Calculated properties

formula, case, method, remark, result
gaseous Mo(cod)(CO)3, "name: tricarbonyl(1,5-cyclooctadiene)molybdenum", PBE0-D3(BJ)//ωB97X-D3(BJ), not checked against measurements, vertical ionization energy 7.12 eV; adiabatic ionization energy 6.91 eV; vertical electron affinity 1.18 eV; adiabatic electron affinity 1.44 eV; anion vertical detachment energy 1.76 eV
gaseous MoCl(PMe3), name: chloro(trimethylphosphine)molybdenum, r2SCAN-D4//ωB97X-D3(BJ), not checked against measurements, vertical ionization energy 7.38 eV; adiabatic ionization energy 6.43 eV; vertical electron affinity 0.23 eV; adiabatic electron affinity 0.26 eV; anion vertical detachment energy 0.30 eV
gaseous InH2(hmds), name: (bis(trimethylsilyl)amido)dihydridoindium, B2GP-PLYP-D3(BJ)//ωB97X-D3(BJ), not checked against measurements, vertical ionization energy 8.34 eV; adiabatic ionization energy 7.75 eV; adiabatic electron affinity 0.81 eV; anion vertical detachment energy 1.81 eV
gaseous SnF4(C2H4), name: (ethylene)tetrafluorotin, r2SCAN-D4//ωB97X-D3(BJ), not checked against measurements, vertical ionization energy 11.52 eV; adiabatic ionization energy (the cation is in loosely held pieces) 10.10 eV; vertical electron affinity 0.88 eV; adiabatic electron affinity 2.33 eV; anion vertical detachment energy 3.74 eV
gaseous SiFBrI, name: bromofluoroiodosilyl radical, r2SCAN-D4//ωB97X-D3(BJ), not checked against measurements, vertical ionization energy 8.82 eV; vertical electron affinity 1.88 eV; adiabatic electron affinity 2.84 eV; anion vertical detachment energy 3.44 eV
gaseous IrCl3(OH), name: trichloro(hydroxo)iridium, r2SCAN-D4//ωB97X-D3(BJ), not checked against measurements, vertical ionization energy 9.99 eV; adiabatic ionization energy 9.35 eV; vertical electron affinity 3.63 eV; adiabatic electron affinity 3.83 eV; anion vertical detachment energy 3.94 eV
gaseous Nb(NtBu)F2, name: (tert-butylimido)difluoroniobium, ωB97M-V//ωB97X-D3(BJ), not checked against measurements, vertical ionization energy 8.04 eV; adiabatic ionization energy 7.67 eV; vertical electron affinity 1.17 eV; adiabatic electron affinity 1.29 eV; anion vertical detachment energy 1.33 eV
gaseous BCl3(SMe2), name: trichloro(dimethyl sulfide)boron, B2GP-PLYP-D3(BJ)//ωB97X-D3(BJ), not checked against measurements, vertical ionization energy 10.25 eV; adiabatic ionization energy (the cation is in loosely held pieces) 8.87 eV; adiabatic electron affinity (the anion is in loosely held pieces) 0.84 eV; anion vertical detachment energy (the anion is in loosely held pieces) 4.39 eV
gaseous MgClBr, name: bromochloromagnesium, ωB97M-V//ωB97X-D3(BJ), -, vertical ionization energy 10.90 eV
gaseous BH2(vinyl), name: vinylborane, PBE0-D3(BJ)//ωB97X-D3(BJ), not checked against measurements, vertical ionization energy 10.84 eV; adiabatic ionization energy 9.76 eV; vertical electron affinity 0.26 eV; adiabatic electron affinity 0.48 eV; anion vertical detachment energy 0.51 eV
gaseous Os(OH)3, name: trihydroxoosmium, CCSD(T)//ωB97X-D3(BJ), not checked against measurements, vertical ionization energy 8.15 eV; adiabatic ionization energy 7.95 eV; vertical electron affinity 1.13 eV
gaseous PtBr(CO)2, name: bromodicarbonylplatinum, r2SCAN-D4//ωB97X-D3(BJ), not checked against measurements, vertical ionization energy 8.61 eV; adiabatic ionization energy 8.42 eV; vertical electron affinity 2.30 eV; adiabatic electron affinity 3.21 eV; anion vertical detachment energy 3.73 eV
gaseous SiF(NMe2)2, name: bis(dimethylamido)fluorosilicon, ωB97M-V//ωB97X-D3(BJ), not checked against measurements, vertical ionization energy 7.22 eV; adiabatic ionization energy 5.74 eV; vertical electron affinity 0.55 eV; adiabatic electron affinity 1.43 eV; anion vertical detachment energy 2.04 eV
gaseous SnCl4, name: tin tetrachloride, CCSD(T)//ωB97X-D3(BJ), not checked against measurements, vertical ionization energy 12.21 eV; adiabatic ionization energy 11.36 eV; vertical electron affinity 1.24 eV; adiabatic electron affinity 2.35 eV; anion vertical detachment energy 3.64 eV
gaseous POBr3, name: tribromooxophosphorus, r2SCAN-D4//ωB97X-D3(BJ), not checked against measurements, vertical ionization energy 10.42 eV; adiabatic ionization energy 10.31 eV; vertical electron affinity 1.10 eV; adiabatic electron affinity 2.46 eV; anion vertical detachment energy 3.37 eV
gaseous PdCp(NH2), name: amido(cyclopentadienyl)palladium, ωB97M-V//ωB97X-D3(BJ), not checked against measurements, vertical ionization energy 7.58 eV; adiabatic ionization energy 7.14 eV; vertical electron affinity 0.97 eV; adiabatic electron affinity (the anion is rearranged) 1.65 eV
gaseous WH2Cl3, name: trichlorodihydridotungsten, CCSD(T)//ωB97X-D3(BJ), not checked against measurements; a structure keeps a stray imaginary mode, vertical ionization energy 8.38 eV; adiabatic ionization energy 8.23 eV; vertical electron affinity 1.68 eV; adiabatic electron affinity 2.29 eV
gaseous SiCl(OH)3, name: chlorotrihydroxysilane, CCSD(T)//ωB97X-D3(BJ), not checked against measurements, vertical ionization energy 11.92 eV; adiabatic ionization energy 11.16 eV
gaseous MoCl3(NCMe)2, name: bis(acetonitrile)trichloromolybdenum, r2SCAN-D4//ωB97X-D3(BJ), not checked against measurements, vertical ionization energy 6.36 eV; adiabatic ionization energy 5.86 eV; vertical electron affinity 0.84 eV; adiabatic electron affinity (the anion is in loosely held pieces) 1.60 eV; anion vertical detachment energy (the anion is in loosely held pieces) 2.94 eV
gaseous GeF4(thf), name: tetrafluoro(tetrahydrofuran)germanium, PBE0-D3(BJ)//ωB97X-D3(BJ), not checked against measurements, vertical ionization energy 11.08 eV; adiabatic ionization energy (the cation is in loosely held pieces) 9.41 eV; adiabatic electron affinity (the anion is in loosely held pieces) 1.29 eV; anion vertical detachment energy (the anion is in loosely held pieces) 3.98 eV
gaseous MnO(OH)2, name: dihydroxooxomanganese, ωB97M-V//ωB97X-D3(BJ), not checked against measurements; spin-contaminated, vertical ionization energy 10.28 eV; anion vertical detachment energy 3.20 eV
gaseous CoI(CO), name: carbonyliodocobalt, CCSD(T)//ωB97X-D3(BJ), not checked against measurements, vertical ionization energy 8.68 eV; adiabatic electron affinity 2.10 eV
gaseous BH(NMe3), name: hydrido(trimethylamine)boron, r2SCAN-D4//ωB97X-D3(BJ), not checked against measurements; a ground state's spin is unsure, vertical ionization energy 5.84 eV; adiabatic ionization energy 5.39 eV
gaseous AlMe2(CH2Ph), name: (benzyl)dimethylaluminium, B2GP-PLYP-D3(BJ)//ωB97X-D3(BJ), -, vertical ionization energy 8.13 eV; adiabatic ionization energy 7.62 eV
gaseous ZnMe(SMe), name: (methanethiolato)(methyl)zinc, B2GP-PLYP-D3(BJ)//ωB97X-D3(BJ), not checked against measurements, vertical ionization energy 8.65 eV; adiabatic ionization energy 8.49 eV
gaseous OsMe, name: methylosmium, B2GP-PLYP-D3(BJ)//ωB97X-D3(BJ), not checked against measurements, vertical ionization energy 7.79 eV; adiabatic ionization energy 7.83 eV
gaseous S2, name: disulfur, PBE0-D3(BJ)//ωB97X-D3(BJ), not checked against measurements, vertical ionization energy 9.62 eV; vertical electron affinity 1.40 eV; anion vertical detachment energy 1.73 eV
gaseous AlMe3(NMe3), name: trimethyl(trimethylamine)aluminium, r2SCAN-D4//ωB97X-D3(BJ), not checked against measurements, vertical ionization energy 8.37 eV; adiabatic ionization energy 7.58 eV
gaseous RuOBr2, name: dibromooxoruthenium, ωB97M-V//ωB97X-D3(BJ), not checked against measurements; a ground state's spin is unsure, vertical ionization energy 9.68 eV; adiabatic ionization energy 9.62 eV; vertical electron affinity 2.89 eV; adiabatic electron affinity 3.18 eV
gaseous CF3CF2CH3, "name: 1,1,1,2,2-pentafluoropropane", PBE0-D3(BJ)//ωB97X-D3(BJ), -, vertical ionization energy 12.55 eV; adiabatic ionization energy 11.18 eV
gaseous Ga(C5Me5)Me2, name: dimethyl(pentamethylcyclopentadienyl)gallium, B2GP-PLYP-D3(BJ)//ωB97X-D3(BJ), not checked against measurements, vertical ionization energy 7.31 eV; adiabatic ionization energy (the cation is rearranged) 6.82 eV; adiabatic electron affinity (the anion is rearranged) 0.05 eV; anion vertical detachment energy (the anion is rearranged) 1.00 eV
gaseous LuBr3, name: lutetium tribromide, B2GP-PLYP-D3(BJ)//ωB97X-D3(BJ), not checked against measurements, vertical ionization energy 10.50 eV; adiabatic ionization energy 10.00 eV; vertical electron affinity 1.48 eV; adiabatic electron affinity 1.62 eV; anion vertical detachment energy 1.77 eV